DFT results

Calculations on tetragonal Sn$_{8}$Sr (I4/mmm, #139) with r2SCAN meta-GGA yield a calculated band gap including spin-orbit coupling of 0.00 eV.